Computed values

Compound  Case  Method  Remark  Bond dissociation energy D_0 [eV]
dissociation of CClI into CI and Cl in the gas phase  -  r2SCAN-D4//ωB97X-D3(BJ)  not checked against measurements  3.44
gas-phase dissociation Y(MeCp) → Y + MeCp  -  PBE0-D3(BJ)//ωB97X-D3(BJ)  not checked against measurements; a ground state's spin is unsure; an atom's spin-orbit lowering may be too small  3.89
gas-phase CH3CHF2 fragmentation yielding CHF2 and CH3  parent molecule: 1,1-difluoroethane  B2GP-PLYP-D3(BJ)//ωB97X-D3(BJ)  not checked against measurements  4.00
gas-phase dissociation HfF4(PMe3) → HfF3(PMe3) + F  -  PBE0-D3(BJ)//ωB97X-D3(BJ)  not checked against measurements  6.78